{"formula": "Al2GaInN4", "sg": "Pm, no. 6", "case": "-1.2% biaxial strain in the (010) plane", "xc": "HSE06@PBE", "theoretical bandgap energy [eV]": 3.05}